We ran r²SCAN+rVV10 on LiAl5As4TeSe in Pmc21 and found that its formation energy is -0.7 eV/atom.

When HfTi2C3 in P-3m1 is calculated with DFT-r2SCAN, the formation energy is -1.0 eV/atom.

When K2CuAl13Te20 in P1 is calculated with r²SCAN+rVV10, the formation energy is -0.6 eV/atom.

When AlTi3O8 in Pmmn is calculated with DFT-HSE06, the formation energy is -2.9 eV/atom.

When TlCo3O6 in C2/m is calculated with DFT-r2SCAN, the formation energy is -1.2 eV/atom.

We ran HSE06+D3 on TiIBr in R3m and found that its formation energy is -1.2 eV/atom.

When Ca3Hf2O7 in Cmc21 is calculated with DFT-r2SCAN, the formation energy is -3.6 eV/atom.

We ran DFT-PBEsol on Pb3HgRu4O14 in R-3m and found that its formation energy is -1.1 eV/atom.

When YGeTe in P-3m1 is calculated with r²SCAN+D4, the formation energy is -1.0 eV/atom.

We ran DFT-r2SCAN on BaLa2BC2O in Cmcm and found that its formation energy is -1.0 eV/atom.

When Lu2Tc3In in P63/mmc is calculated with DFT-r2SCAN, the formation energy is -0.3 eV/atom.

When MoSn15Ge8Si7Sb in P1 is calculated with DFT-r2SCAN, the formation energy is 0.2 eV/atom.

When Sc8InSe6S6 in P-3m1 is calculated with DFT-r2SCAN, the formation energy is -1.9 eV/atom.

We ran HSEsol on CuIn15Te8S16 in Cm and found that its formation energy is -0.5 eV/atom.

We ran r²SCAN+rVV10 on SrTa2N4 in Pnma and found that its formation energy is -1.4 eV/atom.

When Pb2HfO4 in P42/mbc is calculated with DFT-r2SCAN, the formation energy is -2.3 eV/atom.

When BaZr6Pb in Cmcm is calculated with DFT-PBEsol, the formation energy is -0.1 eV/atom.

When NbGe2 in P6222 is calculated with DFT-r2SCAN, the formation energy is -0.3 eV/atom. In the lab, it shows a formation enthalpy of -87.1 kJ/mol, or -0.301 eV/atom (hexagonal, 298 K, derived from disproportionation temperature and thermodynamic data).

When Sr7Cu24CdO32 in Cmmm is calculated with r²SCAN+U, the formation energy is -1.3 eV/atom.

When Th4CN3 in Pm-3m is calculated with HSEsol, the formation energy is -1.4 eV/atom.

When ZnGeO3 in P3112 is calculated with DFT-r2SCAN, the formation energy is -1.8 eV/atom.

We ran DFT-r2SCAN on Pb2YSbO6 in P21/c and found that its formation energy is -2.1 eV/atom.

We ran DFT-r2SCAN on Tl2WO6 in P42/mnm and found that its formation energy is -1.4 eV/atom.

When Y(NH2)3 in R-3 is calculated with DFT-r2SCAN, the formation energy is -0.7 eV/atom.